First-principles data

WAlS3O (No. 2) | HSE (remark: doubtful: the cell and its end members may not have kept one structure) | WAlO4–WAlS4 mixing energy (P21/c endmembers as reference): 156.2 meV per atom